Crystal; Space group; Functional; Specific surface energy [J/m^2]
Sc8O7N (104) surface; Pmmm, no. 47; r2SCAN; 1.18